hydroxylated monoclinic ZrO2(-111), with 4.5 bridging OH per nm², carrying the product of O-H* + Ru(tmm)(CO)3 → O-Ru(CO)3(tmm·H)*, reaction Ru(CO)3(tmm·H)* + H2 → RuH(CO)3* + tmm·H2, 1.33 nm² cell by r2SCAN+rVV10 -> length of the new Ru-H bond in the product 1.63 Å